| crystal | space group | functional | volume [Å³ per atom] |
|---|---|---|---|
| Sc2O2ClBr | Pmm2 | r2SCAN+D3(BJ) | 19.3 |
| KInS | P21/m, No. 11 | OFR2 | 28.7 |